First-principles data

TASK run on Ge dangling bond (O_3≡Ge•) near the nitrided GeO₂/Ge(001) interface, depth in a-GeO₂ = 5.1 Å, relative to interface 1 (remark: one site in one model; one charge is only metastable; the defect moves or rebonds away from this site; the same calculation in HSE06 missed its lab check) finished: +1/0 trap level above the germanium valence band edge = -0.07 eV
rev-vdW-DF2 run on transfer of one hydrogen atom from C₂H₂* to the surface, leaving CHC*, on Al/Ni-terminated NiAl(110) at an initial coverage of 12.8 Al* per nm², A = 0.94 nm² (remark: not checked against measurements; an adsorbed state may be short-lived) finished: ΔE_r (each adsorbed species calculated separately) = 0.78 eV
a collision-limit estimate on ωB97M(2)//PBE0-D3(BJ) with Lindemann falloff run on gas-phase reaction BH2OH → BH2O + H (remark: not checked against measurements) finished: log10 of the upper limit to the rate constant in s⁻¹ at 300 °C in 100 Pa of N₂ = -24.5
rev-vdW-DF2//r²SCAN+rVV10 run on slab of AlN(0001) with NH₃ on one quarter of the topmost Al atoms and NH₂ on all the others, etch step *Al + *NH2 + HF(g) → *Al-F + NH3(g) (HF turning NH2 into NH3), in-plane cell area of 1.00 nm² (remark: not checked against measurements; a higher saddle may lie on the way; the polar slab has an unscreened field; the saddle covers only a later part of the step) finished: activation energy relative to the start of the reaction path = 1.66 eV, transition-state energy minus the sum of the isolated reactant energies = 0.82 eV
CCSD(T)//ωB97X-D3(BJ) run on gaseous SiF2ClI, name: chlorodifluoroiodosilane finished: vertical IP = 10.54 eV, adiabatic ionisation energy = 10.10 eV
HISS run on α-quartz SiO₂, P-on-O substitution, net spin moment: 1 μB for charge +2, 2 μB for charge +1, metastable defect configuration for charge +1 (remark: it has rearranged away from the named sites; this method missed its lab check) finished: E(2+/1+) - E_VBM = 2.94 eV, E_CBM - E(2+/1+) = 6.03 eV
LAK on r²SCAN geometries run on Ga-Zn-O in the amorphous phase (Ga:Zn at. ratio 1:1), Ga atom (bonded to 4 O; 2.09 Å from the defect) at an O vacancy holding one H (charge +1; as H on metal; the missing O was bonded to 2 Ga and 1 Zn; nearest metals Zn at 1.9 Å, Ga at 2.1 Å, Ga at 2.2 Å, Ga at 3.2 Å and Zn at 3.2 Å) (remark: such values missed their lab check; a learned potential made the glass) finished: ⁷¹Ga quadrupolar coupling constant C_Q = 24.4 MHz
detailed balance with unit sticking on rev-vdW-DF2 run on SiI3CH2CHCH2 adsorbed on Si-terminated PtSi(011) (axes b < a < c) (remark: this method missed its lab check on binding energies) finished: log10 of the rate constant for desorption in s⁻¹ at 200 °C = -0.8, log10 of the rate constant for desorption in s⁻¹ at 300 °C = 2.8, log10 of the rate constant for desorption in s⁻¹ at 400 °C = 5.3
r²SCAN ΔSCF on r²SCAN+rVV10 geometries run on gaseous indium triiodide (InI3), In atom (bonded to 3 I), isolated-molecule calculation (remark: its lab check passed, but lacked some of these elements; its calibration, in a metal, may not carry over) finished: E_B(In 3d5/2) (E_vac = 0, calibrated to one experimental line) = 452.42 eV
r²SCAN+rVV10 run on bare wurtzite ZnO(10-10), top Zn atom (originally bonded to 3 O) carrying 2 hfac (the surface has 2 H on its O atoms), 1.34 nm² cell (remark: a state may be metastable; crowded by its periodic images) finished: atoms-in-molecules (AIM) Bader charge of Zn = 1.39 e, sum of the Bader charges of the ligands = -1.60 e, outward atomic displacement of Zn = 0.46 Å, shortest Zn–surface bond length = 1.96 Å, number of surface bonds retained by the Zn atom = 3
rev-vdW-DF2//r²SCAN+rVV10 run on clean p(2×2)-reconstructed Ge(100) surface with asymmetric (buckled) dimers after uptake of 12.5 H atoms/nm², reaction 1/2 H2(g) → H(surface), cell area 1.28 nm² (remark: r2SCAN+rVV10 missed its lab check on metals; a rebuilt layer, which a real surface needn't reach) finished: mean reaction energy between zero coverage and this coverage = -0.16 eV, mean differential reaction energy over the coverage step from 9.4 per nm² to this coverage = 0.20 eV
transition-state theory on r²SCAN+rVV10 run on amorphous Si₃N₄ surface with 4.3 NH₂ nm⁻² and 4.3 NH nm⁻², reaction N-H* + Ru(EtCp)2 → N-Ru(EtCp)* + EtCpH (Ru(EtCp)2 = bis(ethylcyclopentadienyl)ruthenium) at a full inhibitor layer of benzoic acid (bound by PhCOOH + NH2* → C7H5O2* + NH3; 4.3 per nm²), 1.16 nm² surface unit cell, gas-phase pressure of 10 Pa (remark: not checked against measurements; from a constrained structure, not a true saddle; its edge-sharing tetrahedra may be unusually reactive; one patch of a glass that a learned potential made; the final products' energy is unknown; the slab has a lower form; with estimated vibrations) finished: log10 of the net rate per site in s⁻¹ at 150 °C, ignoring competing reactions = -110.8, log10 of the net rate per site in s⁻¹ at 250 °C, ignoring competing reactions = -89.9, log10 of the net rate per site in s⁻¹ at 350 °C, ignoring competing reactions = -75.7
unimolecular rate theory on CCSD(T)//PBE0-D3(BJ) run on gaseous NbBr4, at 10 Pa with 100 Pa N₂ as the bath gas (remark: the same calculation in ωB97M-V missed its lab check on main-group rates) finished: common logarithm of the upper bound to the total one-step unimolecular thermal decomposition rate in s⁻¹ at 100 °C = -29.9, common logarithm of the upper bound to the total one-step unimolecular thermal decomposition rate in s⁻¹ at 200 °C = -20.3, common logarithm of the upper bound to the total one-step unimolecular thermal decomposition rate in s⁻¹ at 300 °C = -14.2, common logarithm of the upper bound to the total one-step unimolecular thermal decomposition rate in s⁻¹ at 400 °C = -10.1, temperature at which the upper bound on the total single-step unimolecular decomposition rate constant reaches 0.01 s⁻¹ = 790 °C
ωB97M-V with measured sublimation enthalpies and rev-vdW-DF2's formation energy of the solid run on reaction Cu(P(CH3)3)(acac)(g) + 3 AlH3(N(CH3)3)(g) → CuAl2(s) + AlH2(acac)(g) + 3 N(CH3)3(g) + P(CH3)3(g) + 7/2 H2(g), acac: acetylacetonate (remark: this method missed its lab check) finished: reaction enthalpy at 298 K = -1.56 eV
r²SCAN run on polar orthorhombic (Pca21) HfO2 with Y on 12.5% of the cation sites and F on 6.25% of the anion sites, stress-free, one quasi-random Hf28Y4O60F4 cell, single domain, axis 1 the long one and 3 along the polarization as counted from fluorite (remark: not checked against measurements) finished: elastic modulus C11 = 374 GPa, elastic modulus C22 = 386 GPa, elastic modulus C33 = 384 GPa, elastic modulus C23 = 131 GPa, elastic modulus C13 = 115 GPa, elastic modulus C12 = 145 GPa
HSE06 run on diamond cubic Si (Fd-3m), Sn on Si's site next to interstitial N, in its lowest form at each charge (remark: a charge isn't stable at this strain) finished: charge transition level ε(0/-1) relative to the VBM at +2% biaxial strain in the (001) plane, most favorable defect orientation = 0.900 eV